Computed values

Task: estimate the r²SCAN result for a dilute Sb solute in Nb5B6 [Cmmm].
Answer: heat of solution of antimony on the niobium sublattice 4.69 eV, ΔH$_{sol}$(Sb on Nb site) at saturation 4.69 eV and relaxation volume of Sb on the Nb site 2.6 Å3

Q: What does HSE06 give for Zr$_{4}$Os$_{7}$Ge$_{6}$ [Im$\bar{3}$m, no. 229]?
A: The calculated bandgap energy is 0.00 eV.

Q: What does r²SCAN give for BaZn$_{2}$O$_{3}$(110) surface [Cmc2$_{1}$, no. 36]?
A: The surface energy is 0.74 J/m².

Q: What does r²SCAN give for BiTa$_{7}$O$_{19}$(10$\bar{1}$1) surface [P$\bar{6}$c2, no. 188]?
A: The surface energy is 1.22 J/m².

Q: What does TDDFT on the F centre (PBE0, in an embedded cluster) give for NaLiO [P4/nmm, no. 129]?
A: The TDDFT mean energy of the F-centre absorption band is 4.24 eV, the F-centre excitation energy (lowest band component, TD-DFT) is 3.99 eV and the energy splitting ΔE of the F center's optical absorption band in TDDFT is 0.37 eV.

Q: What does r²SCAN give for Hf$_{6}$C$_{2}$N$_{3}$ [P$\bar{3}$1m, no. 162] (substrate: Cu(111))?
A: The in-plane strain for the best simple epitaxial match to the copper (111) substrate is 8.4 %, the misfit strain for the best symmetry-preserving match to Cu(111) is 8.4 %, the misfit strain for the best simple symmetry-preserving match to Cu(111) is 8.4 % and the minimal coincident interface area (MCIA) with Cu(111) at 2% tolerance is 105 Å².

Q: What does HSEsol give for Sr$_{32}$HfV$_{7}$N$_{32}$ [P1, no. 1]?
A: The volume per atom is 18.2 Å3/atom.

Task: estimate the G0W0@r2SCAN (with r2SCAN's spin-orbit coupling added) result for ZnBeGe$_{2}$N$_{4}$ [I$\bar{4}$, no. 82].
Answer: smallest direct bandgap in single-shot GW (G₀W₀) with spin–orbit effects 4.13 eV and calculated G0W0+SOC direct–fundamental gap difference 0.00 eV